Compound	Functional	Remark	Result
pseudomorphic Pt on Ir(111)	PBEsol	the same calculation in r2SCAN+rVV10 missed its lab check on wetting	energy per atom to add monolayer 1 from the unstrained bulk metal (negative if it wets) -0.37 eV; energy per atom to add monolayer 2 from the unstrained bulk metal -0.02 eV; energy per atom to add monolayer 3 from the unstrained bulk metal 0.07 eV; change in surface energy from the first monolayer, against the bulk metal -0.94 J/m²; energy per atom to bury the first monolayer under the substrate's top layer 0.60 eV
pseudomorphic gold on zirconium (0001)	rev-vdW-DF2	the same calculation in r2SCAN+rVV10 missed its lab check on wetting	energy per atom to add monolayer 1 from the unstrained bulk metal (negative if it wets) -0.92 eV; energy per atom to add monolayer 2 from the unstrained bulk metal 0.14 eV; energy per atom to add monolayer 3 from the unstrained bulk metal 0.21 eV; change in surface energy from the first monolayer, against the bulk metal -1.65 J/m²; binding energy per atom of the first monolayer against free atoms (positive if bound) 4.29 eV; energy per atom to bury the first monolayer under the substrate's top layer 0.43 eV
pseudomorphic cobalt on silver (100)	rev-vdW-DF2	the same calculation in r2SCAN+rVV10 missed its lab check on wetting	energy per atom to add monolayer 1 from the unstrained bulk metal (negative if it wets) 1.65 eV; energy per atom to add monolayer 2 from the unstrained bulk metal -0.32 eV; energy per atom to add monolayer 3 from the unstrained bulk metal 0.29 eV; change in surface energy from the first monolayer, against the bulk metal 3.13 J/m²; binding energy per atom of the first monolayer against free atoms (positive if bound) 3.52 eV; energy per atom to bury the first monolayer under the substrate's top layer -0.56 eV
pseudomorphic Ti on Ag(110)	RPBE	the same calculation in r2SCAN+rVV10 missed its lab check on wetting	energy per atom to add monolayer 1 from the unstrained bulk metal (negative if it wets) 1.17 eV; energy per atom to add monolayer 2 from the unstrained bulk metal 0.12 eV; energy per atom to add monolayer 3 from the unstrained bulk metal -0.31 eV; change in surface energy from the first monolayer, against the bulk metal 1.50 J/m²; binding energy per atom of the first monolayer against free atoms (positive if bound) 3.64 eV; energy per atom to bury the first monolayer under the substrate's top layer -0.60 eV
pseudomorphic ruthenium on gold (110)	RPBE	the same calculation in r2SCAN+rVV10 missed its lab check on wetting	energy per atom to add monolayer 1 from the unstrained bulk metal (negative if it wets) 2.04 eV; energy per atom to add monolayer 2 from the unstrained bulk metal 0.59 eV; change in surface energy from the first monolayer, against the bulk metal 2.62 J/m²; binding energy per atom of the first monolayer against free atoms (positive if bound) 3.94 eV; energy per atom to bury the first monolayer under the substrate's top layer -0.52 eV
pseudomorphic tantalum on tungsten (110)	r2SCAN+rVV10	this method missed its lab check on wetting	energy per atom to add monolayer 1 from the unstrained bulk metal (negative if it wets) -0.50 eV; energy per atom to add monolayer 2 from the unstrained bulk metal -0.04 eV; energy per atom to add monolayer 3 from the unstrained bulk metal 0.09 eV; change in surface energy from the first monolayer, against the bulk metal -1.14 J/m²; binding energy per atom of the first monolayer against free atoms (positive if bound) 8.81 eV; energy per atom to bury the first monolayer under the substrate's top layer 0.23 eV
pseudomorphic Cu on monolayer h-BN	r2SCAN+rVV10	this method missed its lab check on wetting	energy per atom to add monolayer 1 from the unstrained bulk metal (negative if it wets) 0.94 eV; energy per atom to add monolayer 2 from the unstrained bulk metal 0.17 eV; energy per atom to add monolayer 3 from the unstrained bulk metal -0.02 eV; change in surface energy from the first monolayer, against the bulk metal 2.79 J/m²; binding energy per atom of the first monolayer against free atoms (positive if bound) 3.19 eV
pseudomorphic Re on Rh(110)	r2SCAN+rVV10	this method missed its lab check on wetting; the slab's magnetism may be an artefact	energy per atom to add monolayer 1 from the unstrained bulk metal (negative if it wets) 0.53 eV; energy per atom to add monolayer 2 from the unstrained bulk metal 0.05 eV; energy per atom to add monolayer 3 from the unstrained bulk metal 0.01 eV; change in surface energy from the first monolayer, against the bulk metal 0.83 J/m²; binding energy per atom of the first monolayer against free atoms (positive if bound) 7.43 eV; energy per atom to bury the first monolayer under the substrate's top layer -0.86 eV
pseudomorphic cobalt on aluminum (110)	RPBE	the same calculation in r2SCAN+rVV10 missed its lab check on wetting; includes a change of the substrate itself; a form with a torn or sheared substrate is lower	energy per atom to add monolayer 1 from the unstrained bulk metal (negative if it wets) -0.04 eV; energy per atom to add monolayer 2 from the unstrained bulk metal 0.77 eV; change in surface energy from the first monolayer, against the bulk metal -0.06 J/m²; binding energy per atom of the first monolayer against free atoms (positive if bound) 4.39 eV; energy per atom to bury the first monolayer under the substrate's top layer -0.64 eV
pseudomorphic niobium on magnesium (0001)	PBEsol	the same calculation in r2SCAN+rVV10 missed its lab check on wetting	energy per atom to add monolayer 1 from the unstrained bulk metal (negative if it wets) 1.90 eV; energy per atom to add monolayer 2 from the unstrained bulk metal -0.31 eV; energy per atom to add monolayer 3 from the unstrained bulk metal 0.23 eV; change in surface energy from the first monolayer, against the bulk metal 3.48 J/m²; energy per atom to bury the first monolayer under the substrate's top layer -0.76 eV
pseudomorphic zinc on aluminum (100)	RPBE	the same calculation in r2SCAN+rVV10 missed its lab check on wetting	energy per atom to add monolayer 1 from the unstrained bulk metal (negative if it wets) -0.08 eV; energy per atom to add monolayer 2 from the unstrained bulk metal 0.05 eV; energy per atom to add monolayer 3 from the unstrained bulk metal 0.02 eV; change in surface energy from the first monolayer, against the bulk metal -0.15 J/m²; binding energy per atom of the first monolayer against free atoms (positive if bound) 0.82 eV; energy per atom to bury the first monolayer under the substrate's top layer 0.13 eV
V grown pseudomorphically on monolayer WS2	PBEsol	the same calculation in r2SCAN+rVV10 missed its lab check on wetting	energy per atom to add monolayer 1 from the unstrained bulk metal (negative if it wets) 1.74 eV; energy per atom to add monolayer 2 from the unstrained bulk metal 0.37 eV; energy per atom to add monolayer 3 from the unstrained bulk metal 0.47 eV; change in surface energy from the first monolayer, against the bulk metal 3.26 J/m²